Calculated properties

When a Zn atom (neighbours O at 1.92, 1.93 and 2.04 Å; H at 1.70 Å; nearest metal Zn at 2.94 Å; 1.7 Å from the defect) at an O vacancy holding two H (charge 0; as two H on metals; the missing O was bonded to 2 In and 2 Zn; nearest metals Zn at 2.1 Å, Zn at 2.2 Å, In at 2.2 Å, In at 2.5 Å and Zn at 3.5 Å) in amorphous In-Ga-Zn oxide (In:Ga:Zn = 1:1:2) is calculated with HSE06 on r²SCAN geometries (remark: such values missed their lab check; a learned potential made the glass), the ⁶⁷Zn NMR quadrupolar coupling parameter C_Q is 14.8 MHz and the quadrupolar asymmetry is 0.58.